According to rigid-ion Morse (force field), Ca2TiSiO6 in No. 123 has a minimum optical phonon frequency ω_min at the Γ point (imaginary modes negative) of 135.3 cm⁻¹.
At the DFT (PBEsol) level, Li2SrSnS4 in I-42m (at 2 GPa) shows a minimum optical phonon frequency ω_min at the Γ point (imaginary modes negative) of 97.74 cm⁻¹, an average ε∞ of 5.551, a n_avg (long-wavelength limit, mean over directions) of 2.356 and an optical birefringence (extraordinary minus ordinary) of -0.052.